Calculated properties

r2SCAN-D4//ωB97X-D3(BJ) run on the gas-phase ion-pair formation e⁻ + TiCl2Br → TiClBr⁺ + Cl⁻ + e⁻ (remark: not checked against measurements) finished: thermochemical threshold energy at 0 K = 8.97 eV
r²SCAN run on antipolar orthorhombic (Pbca) HfO2 with Ca on 3.12% of the cation sites and compensating vacancies on 1.56% of the O sites, clamped to the polar phase's (111) plane at +2% biaxial strain, in its own lowest orientation, one quasi-random Hf31CaO63 cell (remark: not checked against measurements) finished: shortest edge of the pseudocubic cell = 5.071 Å, middle edge of the pseudocubic cell = 5.116 Å, longest edge of the pseudocubic cell = 5.288 Å
r2SCAN on r2SCAN+rVV10 geometries run on dehydrated amorphous SiO2 with strained, exposed Si sites and 1.4 free OH/nm², C atom (in C8H11O2Si; bonded to H and 2 C; one of 5 alike) of reacted SiPh(OMe)3 (split into C8H11O2Si (on O) and CH3O (on Si)), coverage 0.69 per nm² (remark: one small patch, and a learned potential made the glass; the surface is metastable, as it has a lower form; other products may be lower) finished: Bader charge of C (ground state) = -0.01 e, Bader charge of C (with the core hole, counting its charge) = -1.23 e, adsorbate's gain of Bader electrons with the core hole (which overstates the charge transfer) = 0.05, range of the initial-state C 1s shifts over the like atoms (highest less lowest) = 0.10 eV
r2SCAN-D4//ωB97X-D3(BJ) run on reaction ZrF3Cl(g) + e⁻ → ZrF3⁺(g) + Cl(g) + 2e⁻ (remark: not checked against measurements) finished: thermochemical threshold energy at 0 K = 12.97 eV
optB88-vdW//r2SCAN+rVV10 run on a-Al2O3 (7.2 OH/nm²), reaction [C6H4N3]* + MoCl5 → Cl* + [C6H4N3]MoCl4 at a full inhibitor layer of benzotriazole (bound by benzotriazole + OH* → C6H4N3* + H2O; 3.6 per nm²), 1.11 nm² cell (remark: not checked against measurements; from a constrained structure, not a true saddle; one patch of a glass that a learned potential made; the slab has a lower form) finished: transition-state energy (relative to the separated reactants) = 1.41 eV, activation barrier (from the adsorbed state) = 2.16 eV
HSE06 on r2SCAN geometries run on non-crystalline In–Ga–Zn oxide with [In]:[Ga]:[Zn] = 3:1:2, Ga atom (bonded to 4 O; 2.77 Å from the defect) at an O vacancy holding two H (charge 0; as two H on metals; the missing O was bonded to 2 In and 1 Ga; nearest metals In at 1.8 Å, Ga at 2.1 Å, In at 2.4 Å, Ga at 3.1 Å and Zn at 3.4 Å) (remark: such values missed their lab check; a learned potential made the glass; includes a lasting rearrangement of the glass) finished: quadrupole coupling C_Q of ⁷¹Ga = 19.8 MHz
r2SCAN+rVV10 run on Ti_4 on Si(111) terminated with 1 ML CH3, counted as one CH3 per top Si atom, lowest flat-lying form (remark: the flat form may be barely stable, or a saddle) finished: shortest Ti-Ti distance within the cluster = 1.88 Å, shortest distance to a surface H atom = 2.28 Å, net Bader charge on the cluster = 0.31 e, net Hirshfeld spin moment on the cluster = 3.8 μB, adhesion energy against the free cluster frozen in this shape (positive if bound) = 1.20 eV
GGA-PBEsol run on monoclinic tantalum trisulfide, r2SCAN structure, axes b < a < c (remark: without dispersion, so weakly bound layers or chains may lie too far apart) finished: product ρλ of resistivity and mean free path (constant mean free path, from the conductivity's mean over directions) = 66.5 ×10⁻¹⁶ Ω m²
DD-PBE0 on r2SCAN geometries run on an extra Cu atom in amorphous MgSiO3, charge -1, Fermi level at mid-gap, mean over cells' lowest sites (remark: not checked against measurements; a learned potential made the glass) finished: solution energy (against a free Cu atom) = 0.96 eV
r2SCAN+rVV10 run on glassy HfF4, reaction HfCl2* + 2 F* → Hf vacancy + HfF2Cl2(g) at a top Hf atom (originally bonded to 6 F), 1.39 nm² cell (remark: not checked against measurements; one site of one small amorphous model) finished: desorption energy of the etch product = 2.93 eV
r2SCAN+rVV10 run on wz-Al0.75Sc0.25N with a cation-site Y concentration of 8.33%, (0001) film at -1% biaxial strain, one quasi-random Al32Sc12Y4N48 cell, lowest unconstrained path found for polarization reversal in 48 formula units finished: volume per cation site (at the transition state) = 23.66 Å³, c/a ratio (at the transition state) = 1.590, calculated band gap (at the transition state) = 3.59 eV
GGA-PBEsol run on lone Ru adatom on an Mn-doped Ru(0001) surface (1/4 of top-layer sites substituted) (remark: not checked against measurements; the added element's arrangement is assumed) finished: hopping diffusion barrier in the easiest direction = 0.598 eV
r²SCAN run on Ga2S3 monolayer in the α-In2Se3 structural family, at +2% biaxial strain, in a form with sixfold metals and the middle anion moved along a lattice vector, on the polar form's lattice (remark: not checked against measurements) finished: energy relative to the polar form = 32.25 meV per 5-atom cell
r2SCAN+rVV10//rev-vdW-DF2 run on cyclo[CCHCHCHCH] adsorbed on Si-terminated CoSi2(111) precovered with 2.0 Co(Cp) per nm², 1.49 nm² cell (remark: the same calculation in rev-vdW-DF2 missed its lab check on clean surfaces; the clean surface's cell may differ in width) finished: change in adsorption energy from the clean surface (positive if weaker) = 0.25 eV
rev-vdW-DF2 run on Ta(NH)Cl* → Ta(NH)* + Cl* on the N-terminated ε-TaN(10-11) surface (remark: this method puts whole depositions too far uphill) finished: reaction energy (each species adsorbed separately) = 0.25 eV
r2SCAN+rVV10//rev-vdW-DF2 run on decomposition of adsorbed Al(acac)(CH3CH(CH2)CH3)2 to adsorbed Al(CH3CH(CH2)CH3)2 and adsorbed acetylacetonate on the Al/Ni-terminated (110) surface of NiAl, acac: acetylacetonate (remark: the same calculation in rev-vdW-DF2 missed its lab check; only an estimate, as no saddle converged) finished: activation barrier from the adsorbed reactant = 1.12 eV, energy of the transition state relative to the gas-phase reactant = -0.33 eV
r²SCAN run on H interstitial in amorphous Ga-Zn-O (Ga:Zn = 5:1), charge 0, with H bonded to Zn at 1.86 Å, Ga at 1.94 Å, Ga at 2.19 Å, and 2.13 Å from the nearest O (remark: a learned potential made the glass) finished: Bader charge of H = -0.11 e
r²SCAN run on non-crystalline In–Ga–Zn oxide with [In]:[Ga]:[Zn] = 1:2:1, O atom (bonded to 1 In, 1 Ga and 1 Zn; 3.35 Å from the defect) at interstitial H (charge +1; as a hydroxyl; nearest metals Ga at 2.4 Å, Ga at 2.4 Å, Ga at 2.7 Å, Ga at 2.8 Å and Ga at 3.2 Å) (remark: such values missed their lab check; a learned potential made the glass; includes a lasting rearrangement of the glass) finished: quadrupole coupling C_Q of ¹⁷O = 5.75 MHz, field-gradient asymmetry η = 0.30
PBEsol on r2SCAN geometries run on ZrC (space group Fm-3m), dissolved Cu, rich limits set by the pure elements or spontaneous vacancies, ignoring other compounds (remark: the same calculation in r2SCAN missed its lab check; this route is in doubt) finished: equilibrium activation energy of diffusion by Zr vacancies, from its most stable site (Zr-rich) = 12.50 eV, equilibrium activation energy of diffusion by Zr vacancies, from its most stable site (C-rich) = 9.59 eV
r²SCAN run on monoclinic hafnium oxide (space group P21/c, monoclinic), In_Hf–V_O pair, on the O site with 3 Hf neighbours at a mean 2.08 Å, net spin 0 μB at charge -1 and 1 μB at charge -2 (remark: one charge would lose its carrier to a band; the host also self-traps holes; such values missed their lab check) finished: emission width at 0 K (hole capture at charge -2) = 0.48 eV
LDA run on Hf-substituted perovskite CaTiO3 (5 Hf on Ti sites per 8 formula units), one quasi-random cell, stress-free (remark: not checked against measurements) finished: energy relative to 0.375 perovskite CaTiO3 + 0.625 perovskite CaHfO3 = 66.1 meV per formula unit
RPBE on r2SCAN geometries run on IrO2 (space group P42/mnm), W migration by the vacancy mechanism, on Ir's site, paired with a vacancy of Ir (remark: not checked against measurements) finished: solute-vacancy binding energy (positive if they attract) = 1.94 eV
r²SCAN run on ZrO2 (polar orthorhombic Pca2₁) doped with Mg on 9.38% of the cation sublattice and charge-balanced by vacancies on 4.69% of O sites, stress-free, one quasi-random Zr29Mg3O61 cell, uniform polarization reversal through the tetragonal structure (remark: the same calculation in r2SCAN+rVV10 missed its lab check; a more distorted form of the stress-free polar phase is lower; probably an upper bound; real films switch at far lower fields) finished: intrinsic coercive field from the path's steepest slope (forward) = 6.7 MV/cm, intrinsic coercive field from the path's steepest slope (backward) = 5.2 MV/cm
r²SCAN run on interstitial O2 in an amorphous In–Ga–Zn oxide with atomic ratio In:Ga:Zn = 1:1:2, at a site beside a void where it rests at charge 0 as a triplet O2 molecule, with O bonded to no metal, and O bonded to Zn at 2.46 Å (remark: a learned potential made the glass; not checked against measurements, and a related check on crystals missed; one site in one model) finished: effective correlation energy U = -0.07 eV
r2SCAN ΔSCF on r2SCAN+rVV10 geometries run on clean (111) surface of copper, N atom (in C3H11AlN; bonded to 3 C and Al) of reacted AlH3(NMe3) (split into C3H11AlN (on Cu) and H (on Cu)), coverage 1.14 per nm² (remark: not checked against measurements; other products may be lower; the hole is probably overscreened in this small cell) finished: core-level N 1s binding-energy shift (relative to N bonded to 3 C and Al in gaseous AlH3(NMe3), after adding the adsorbate-free surface's work function) = -0.31 eV, final-state (screening) part of the N 1s shift (relative to N bonded to 3 C and Al in gaseous AlH3(NMe3), after adding the adsorbate-free surface's work function) = -1.76 eV
HSE06 on r2SCAN geometries run on non-crystalline In–Ga–Zn oxide with [In]:[Ga]:[Zn] = 3:1:1, In atom (with a share of the trapped electrons; neighbours O at 2.13, 2.13 and 2.49 Å; nearest metal In at 2.95 Å; 2.92 Å from the defect) at interstitial H (charge -1; as a hydroxyl; nearest metals In at 2.7 Å, In at 2.7 Å, In at 2.9 Å, In at 3.0 Å and Ga at 3.0 Å) (remark: such values missed their lab check, which had only other elements; a learned potential made the glass; metals trap two of the electrons, and in HSE06 such forms are almost never as stable as charge +1) finished: quadrupole coupling C_Q of ¹¹⁵In = 399 MHz, field-gradient asymmetry η = 0.55
RPBE//rev-vdW-DF2 run on an adlayer of CO on Ni/Si-terminated NiSi(111), 1.16 nm² cell (remark: not checked against measurements; the surface itself rearranges; at best metastable in rev-vdW-DF2; a forced packing, past saturation) finished: mean adsorption energy per adsorbate (negative if bound) (12.1 per nm²) = -0.02 eV
LAK ΔSCF on r2SCAN geometries run on non-crystalline In–Ga–Zn oxide with [In]:[Ga]:[Zn] = 2:1:1, Ga atom (with a share of the trapped electrons; neighbours O at 1.85, 1.87 and 1.96 Å; nearest metal In at 2.74 Å; 3.33 Å from the defect) at interstitial H (charge -1; as a hydroxyl; nearest metals In at 2.5 Å, In at 2.7 Å, Zn at 2.7 Å, In at 2.8 Å and Ga at 3.0 Å) (remark: not checked against measurements; a learned potential made the glass; metals trap two of the electrons, and in HSE06 such forms are almost never as stable as charge +1; includes a lasting rearrangement of the glass; without the cell's charged background, about 0.2 eV higher per unit of positive charge) finished: core-level Ga 2p binding-energy shift (relative to its element's mean in the defect-free film) = -0.21 eV
rev-vdW-DF2 run on CH3O on Al-terminated Al3Ta(110) finished: net Bader charge on the adsorbate = -0.97 e, work function change on adsorption (one adsorbate per 1.4 nm²) = -0.19 eV, highest harmonic wavenumber of the adsorbate = 3007 cm-1
r2SCAN+rVV10 run on zinc blende GaN with Lu on 41.7% of the cation sites, stress-free, one quasi-random Ga28Lu20N48 cell (remark: not checked against measurements) finished: energy relative to the wurtzite phase = 74.4 meV per formula unit
rev-vdW-DF2 run on the reaction SiClF3* → SiF3* + Cl* on Co/Si-terminated CoSi(100) (remark: this method missed its lab check; DFT didn't follow the whole path) finished: activation barrier from the adsorbed reactant = 0.41 eV, energy of the transition state relative to the gas-phase reactant = -0.01 eV
PBE0-D3(BJ)//ωB97X-D3(BJ) run on gas-phase dissociative ionization e⁻ + TaCl3(NEtMe) → TaCl3 + NEtMe⁺ (rearranged) + 2 e⁻ (remark: not checked against measurements; a ground state's spin is unsure) finished: thermochemical threshold energy at 0 K = 9.10 eV